* triclinic CuBa2TeO6 [P-1, No. 2]: r²SCAN+U formation energy from the elements -2.10 eV atom⁻¹
* trigonal Hf3Te5S [P3m1, No. 156]: DFT-r2SCAN formation energy from the elements -1.11 eV atom⁻¹
* orthorhombic AgTiO5As [Pna2_1, No. 33], temperature: 300: Boltzmann equation in r²SCAN+rVV10 mean relative phonon linewidth at 300 K (dispersion-corrected r2SCAN) 6.2 %, proportion of κ_lat due to interband phonon tunnelling at 300 K (r2SCAN with vdW interactions) 73 %
* orthorhombic Ga4InMg2 [Imm2, No. 44]: DFT-r2SCAN magnetic moment per atom 0.00 μ_B/atom
* monoclinic Ti4Sc7N12 [C2/m, No. 12]: DFT-r2SCAN formation energy from the elements -1.98 eV atom⁻¹
* YSc6Se8 [Fm-3m]: DFT-r2SCAN ΔR between polarizations at 633 nm 0 points, ⟨ε2^inter⟩ (λ = 800–2500 nm) 4.4, ⟨σ_abs⟩/V over the 700–1350 nm band for a small sphere in H₂O 30.2 μm² per μm³, ⟨σ_abs⟩/V over the 400–700 nm band for a small sphere in H₂O 10.2 μm² per μm³
* ε-Ti2N [P42/mnm]: DFT-PBEsol rigidity modulus 127 GPa, Young's modulus 320 GPa
* tetragonal Rh2MnSc [P4/mmm, No. 123]: DFT-r2SCAN rigidity modulus 70 GPa, Young's modulus 183 GPa
* monoclinic HfBaGeO5 [C2/c, No. 15]: DFT-r2SCAN cell volume per atom 14.9 Å³ per atom
* Heusler PbMnRh2: DFT-r2SCAN density 12.10 g/cc, energy above the lowest-energy combination of other phases 4 meV atom⁻¹, energy of cohesion 4.52 eV atom⁻¹, electronic density of states at the Fermi level N(EF) 0.32 per eV per atom
* zincblende ZnO: DFT-HSE06 magnetic moment per atom 0.00 μ_B/atom; vs experiment: ZnO (P63mc): saturation moment per atom 0.0045 μB (298 K, defect-induced, 480 nm sputtered oxygen-tuned film; thicker films diamagnetic, SQUID magnetometry)
* orthorhombic Nb2BaO6 [Amm2, No. 38]: DFT-r2SCAN optical dielectric constant 5.13, lowest optical phonon frequency ω_opt(Γ) -99 cm^-1, maximum phonon frequency ω_max at Γ (with NAC) 966 cm^-1